Computed values

hexagonal V₄GaC₃ in P6₃/mmc by r²SCAN => abs. cross section per particle volume (small sphere in water, 400–700 nm) 12 μm²/μm³, abs. cross section per particle volume (small sphere in water, 700–1350 nm) 2.9 μm²/μm³